Computed values

We ran PBEsol with a finer k-mesh on r²SCAN+rVV10 geometries on a shorted capacitor of polar (Pca21) Hf0.5Zr0.5O2 (001) between Ti-ended TiN(111) electrodes (8 cation planes thick, ordered alloy, rock-salt TiN strained to fit the film, abrupt single-domain model, polarization counted from cubic fluorite, polarized from bottom to top, with one O vacancy between cation planes 3 and 4 from the bottom, on a site that is threefold in the bulk, one per 79 Å², neutral cell) (remark: not checked against measurements; the film became distorted at an interface) and found that its vacancy creation energy referred to O₂ at 0 K, with no correction is 6.32 eV.